First-principles data

When ordered Hf0.5Zr0.5O2 [Pc, no. 7] (+1% biaxial strain in the (010) plane) is calculated with PBEsol, the unit cell dimension a is 5.078 Å, the b-axis lattice constant is 5.194 Å, the c-axis lattice parameter is 5.098 Å, the ρ_calc is 8.244 g/cc, the mean nearest-neighbour distance is 2.069 Å and the shortest Hf–neighbor distance in the first coordination shell is 2.036 Å. We ran PBE on Ta3Nb3As2P4 [Cm, no. 8] (-1% biaxial strain in the (001) plane) and found that its mean atomic volume is 16.3 Å^3/atom.